formula & space group & case & theory & remark & result \\
\hline
monoclinic Mg₂HfZrN₄ & P2/m & -2% equibiaxial strain in (001) & HSE06 & - & distance from Zr to its farthest first-shell neighbor 2.200 Å; strain perpendicular to the (001) plane 0.666 % \\
HfZrCo2Zn2 & Amm2 & - & r²SCAN & - & distance from Zr to its farthest first-shell neighbor 3.310 Å \\
orthorhombic Pb₂ZrTiO₆ (PZT 50/50) & Pmm2 & -0.75% equibiaxial strain in (001) & PBEsol & doubtful & distance from Zr to its farthest first-shell neighbor 2.354 Å \\
orthorhombic ScZr₂Au₃Al₃ & Amm2 & +1% equibiaxial strain in (001) & r²SCAN & - & distance from Zr to its farthest first-shell neighbor 3.564 Å; strain perpendicular to the (001) plane -0.926 % \\
Hf2Zr2Se7Te & Cm & at 3 GPa & r2SCAN+D3(BJ) & - & distance from Zr to its farthest first-shell neighbor 2.865 Å; relative volume variation -7.484 % \\
triclinic ZrSnPt₂Se₈ & P1 & - & r2SCAN+rVV10 & - & distance from Zr to its farthest first-shell neighbor 2.808 Å \\
triclinic Zr₁₀CrW & P1̄ & +1.6% biaxial strain in (001), no Poisson relaxation & r²SCAN & doubtful: the result may have an error that comes from the set-up or the analysis & distance from Zr to its farthest first-shell neighbor 3.728 Å \\
orthorhombic ZrTi₂MoZn₂ & Cmmm & -1.5% [001] uniaxial strain & r²SCAN & - & distance from Zr to its farthest first-shell neighbor 3.248 Å; average Poisson strain 0.632 % \\
orthorhombic Hf₅ZrSn₂Ge & Amm2 & -2.4% [010] uniaxial strain & r²SCAN & - & distance from Zr to its farthest first-shell neighbor 3.394 Å; average Poisson strain 0.779 % \\
ZrTi3B2 & P-1 & -1.5% biaxial strain in the (100) plane & r²SCAN & - & distance from Zr to its farthest first-shell neighbor 2.512 Å; strain perpendicular to the (100) plane 0.677 % \\
orthorhombic Zr₈Co₃Cu & C222 & +1% equibiaxial strain in (010) & r²SCAN & - & distance from Zr to its farthest first-shell neighbor 3.517 Å; strain perpendicular to the (010) plane -1.256 % \\
monoclinic ZrSeTe & C2/m & -1.6% [010] uniaxial strain & r2SCAN+D3(BJ) & - & distance from Zr to its farthest first-shell neighbor 2.912 Å; average Poisson strain 0.301 % \\
orthorhombic LaZrAgN & Cmcm & -2% equibiaxial strain in (100) & r²SCAN & - & distance from Zr to its farthest first-shell neighbor 2.285 Å; strain perpendicular to the (100) plane 1.783 % \\
Zr6FeCd5 & Immm & - & r²SCAN & - & distance from Zr to its farthest first-shell neighbor 3.249 Å \\
Zr2CoNi & Amm2 & -1% uniaxial strain along [001] & r²SCAN & - & distance from Zr to its farthest first-shell neighbor 2.755 Å; average Poisson strain 0.437 % \\
Hf4Zr2FeAs2 & Amm2 & - & r²SCAN & - & distance from Zr to its farthest first-shell neighbor 2.555 Å \\
monoclinic Zr₂CoGe & P2₁/m & -1% equibiaxial strain in (010) & r²SCAN & - & distance from Zr to its farthest first-shell neighbor 3.013 Å; strain perpendicular to the (010) plane 1.108 % \\
Hf2ZrTiSi4 & Pm & -1.5% uniaxial strain along [100] & r²SCAN & - & distance from Zr to its farthest first-shell neighbor 2.881 Å; average Poisson strain 0.356 % \\
monoclinic ZrTa₂Mo₂C₅ & C2/m & +2% equibiaxial strain in (100) & r²SCAN & - & distance from Zr to its farthest first-shell neighbor 2.330 Å; strain perpendicular to the (100) plane -1.104 % \\
orthorhombic HfZr₂N & Immm & +1.5% equibiaxial strain in (001) & r²SCAN & - & distance from Zr to its farthest first-shell neighbor 2.278 Å; strain perpendicular to the (001) plane -0.909 % \\
monoclinic ZrTiTe₄ & P2/m & -1.2% equibiaxial strain in (100) & r2SCAN+D3(BJ) & - & distance from Zr to its farthest first-shell neighbor 2.872 Å; strain perpendicular to the (100) plane 0.735 % \\
orthorhombic MgZrPd₂ & Cmmm & +3% equibiaxial strain in (100) & r²SCAN & - & distance from Zr to its farthest first-shell neighbor 3.528 Å; strain perpendicular to the (100) plane -3.191 % \\
monoclinic HfZrTi₂Ni₄Si₄ & Cm & +0.8% [100] uniaxial strain & r²SCAN & - & distance from Zr to its farthest first-shell neighbor 3.417 Å \\
monoclinic ZrNbSe₄ & P2/m & +3% [001] uniaxial strain & r2SCAN+rVV10 & - & distance from Zr to its farthest first-shell neighbor 2.709 Å; average Poisson strain -0.568 % \\